DFT results

SnCs$_{2}$H$_{6}$ in P$\bar{3}$m1 was studied in DFT-PBEsol (remark: without LO-TO splitting), where its highest-frequency Γ mode without LO–TO splitting equals 1522 cm^-1.

In5Cl2Br3 in C2/m was studied in DD-r²SCANH, where its calculated VBM–CBM gap equals 2.2 eV.

Within DFT-PBEsol, TaAlCa$_{2}$O$_{6}$ in Fm$\bar{3}$m is found to have a m$_{e}$* of 0.73 mₑ.

Within DFT-HSE06, barium zirconium sulfide in Cmmm is found to have a density ρ of 4.250 g/cm^3, a mean NN distance of 2.650 Å, a unit-cell parameter a of 6.920 Å, a lattice constant b of 14.70 Å, a lattice parameter c of 4.988 Å and a mean distance d$_{avg}$ of the 6 nearest atoms from the Zr site of 2.533 Å.

NaRa2O6Br in Fm-3m (-1.5% biaxial strain in the (001) plane) was studied in optB88-vdW, where its cell volume per atom equals 15 Å³/atom.

Within DFT-PBEsol, vacancy-ordered double perovskite Cs2HfBr6 in Fm-3m (started as I4/m) is found to have an energy per atom referenced to the Fm$\bar{3}$m structure of -0.02 meV atom⁻¹.

Within DFT-PBEsol, MgAl2HfO6 in R3 (on the lattice of MgSc2HfO6) is found to have a low-frequency dielectric constant of 25.

Within r²SCAN+SOC, Sc3SbBi2 in P-3m1 (on the lattice of Y3SbBi2) is found to have a mean density of states in a window of roughly ±0.2 eV centred on E$_{F}$ of 0.192 states/eV per atom.